First-principles data

- c-Si, germanium–tellurium complex (Ge(Si)–Te(Si)), μ_tot(q = +1) = 1 μB, μ_tot(q = 0) = 0 μB: r2SCAN (remark: depends on the cell's size) mass-weighted displacement ΔQ between charge states +1 and 0 0.36 amu^½ Å, largest atomic displacement between the +1 and 0 charge states 0.03 Å
- wurtzite Zn0.67Mg0.33O with Sc on 12.5% of the cation sites and compensating vacancies on 6.25% of the cation sites, stress-free, one quasi-random Zn23Mg16Sc6O48 cell: LDA (remark: not checked against measurements) a-axis lattice constant 3.303 Å, lattice constant c 4.879 Å
- third transition state in the aqueous cleavage of the Hf-N bond of Hf(OH)3-NH2 (a cluster model of the oxidised surface of a nitride of Hf) by H2O2 (keeping its O-O bond), 3 further explicit waters, etchant at 1 mol/L, a path on which the metal first binds the new group; at this point: 2 H transfers: ωB97M-V/SMD//B3LYP-D4 Hf-N WBO (bond to leaving group) 0.34, IAO atomic charge at the Hf centre 1.67 e, IAO atomic charge on the departing N atom -0.79 e
- clean m-HfO2(001), surface O atom (bonded to 3 Hf; 2.7 Å below the adsorbate-free surface's top heavy atom; one of 2 alike) beside intact adsorbed CHF3, surface coverage 0.95 nm⁻²: r2SCAN+rVV10 (remark: the surface is metastable, as it has a lower form; a bond of the surface opens) shortest O-Hf bond distance 2.01 Å, longest O–Hf bond length 2.12 Å
- polar orthorhombic (Pca21) Hf0.75Zr0.25O2 with Ti on 3.12% of the cation sites, stress-free, one quasi-random Hf23Zr8TiO64 cell: LDA (remark: not checked against measurements) arithmetic mean of the Voigt and Reuss bulk moduli 232 GPa, Hill-averaged shear modulus 117 GPa
- amorphous In-Ga-Zn oxide (In:Ga:Zn = 2:3:1), O atom (bonded to 1 In, 2 Ga and 1 Zn; 3.44 Å from the defect) at interstitial H (charge -1; as H on metal; nearest metals Zn at 1.6 Å, Ga at 1.7 Å, Ga at 3.2 Å, Ga at 3.5 Å and Zn at 3.6 Å): HSE06 on r2SCAN geometries (remark: such values missed their lab check; a learned potential made the glass; usually not the lowest form at this charge) C_Q (e²qQ/h) of ¹⁷O 5.07 MHz
- amorphous mixed oxide of indium, gallium and zinc in the atomic proportions 5:1:3, O atom (neighbours Zn at 2.02 Å (which has 4 O), In at 2.04 Å (4 O), Zn at 2.13 Å (4 O), In at 2.23 Å (6 O); 2.51 Å from the defect) at an O vacancy (charge +2; the missing O was bonded to 2 In and 2 Zn; nearest metals In at 2.1 Å, Zn at 2.2 Å, In at 2.6 Å, Zn at 2.8 Å and In at 3.4 Å): r2SCAN (remark: such values missed their lab check; a learned potential made the glass) C_Q (e²qQ/h) of ¹⁷O 3.63 MHz, asymmetry parameter of the nuclear quadrupole interaction 0.36
- amorphous mixed oxide of indium, gallium and zinc in the atomic proportions 10:1:1, Zn atom (neighbours O at 1.94, 1.94, 1.96 and 2.17 Å; nearest metal In at 2.97 Å; 2.18 Å from the defect) at an O vacancy (charge +2; the missing O was bonded to 2 In and 2 Zn; nearest metals Zn at 2.2 Å, In at 2.3 Å, In at 2.5 Å, Zn at 2.5 Å and In at 3.4 Å): r2SCAN (remark: not checked against measurements; a learned potential made the glass; without the cell's charged background, about 0.2 eV higher per unit of positive charge; with the core hole its sign may differ) initial-state contribution to the Zn 1s binding energy shift from the average over Zn atoms in the defect-free film 0.48 eV, Zn 1s binding energy shift in the initial-state approximation, relative to the same atom without the defect 0.43 eV